DFT results

Formula, Space group, System, Functional, Remark, Ionization energy [eV]
VSn3S3Se5, "Pm, No. 6", "free-standing 2D crystal, 1-layer-thick film", HSE06+D3(BJ), doubtful, 6.18
K2CaBr4, C2/m, "(100) surface, 18.3 Å film", LDA, -, 6.11
zinc metatitanate(010) slab, "Cmc2_1, No. 36", 20.5 Å slab, PBEsol, -, 6.37
MnGe4Se5, -, "(100)-oriented slab, with a thickness of about 9 Å", HSE06, -, 4.47
RhNbO4, P2/c, "(001) surface, 10.2 Å film", HISS, -, 7.66
Sr2CeO4, Pbam, "(010) surface, 10.3 Å film", HISS+SOC, -, 5.58
In3Al2P3Sb2(010) slab, "Cm, No. 8", 6.3 Å slab, PBEsol, -, 5.17
Cs2RhF4Cl2, I4/mmm, "(100) surface, 3.5 Å film", r2SCAN, -, 6.37
SnTeS4, C2/m, "sheet, 1 layer", SG4, -, 5.78
TiSnPtS6, "Cm, No. 8", "free-standing 2D crystal, number of layers: 2", r²SCAN+SOC, doubtful, 6.41
Mg2Cd2S3Te, P3m1, "(11-20) surface, 10.5 Å film", HSE06, -, 5.75
Hg3ZnSe4(100) slab, "I-42m, No. 121", 6.0 Å slab, LDA, -, 5.74
MgVO3(010) slab, "Cmcm, No. 63", 5.1 Å slab, HSE12s, -, 7.56
HNiOCl, R3m, "(010) surface, 9.7 Å film", HSE06, -, 7.66
ThIrBi(110) slab, "F-43m, No. 216", 9.6 Å slab, mTASK, -, 2.93
Na3LaCl6(11-20) slab, "R-3, No. 148", 7.0 Å slab, HISS, -, 8.49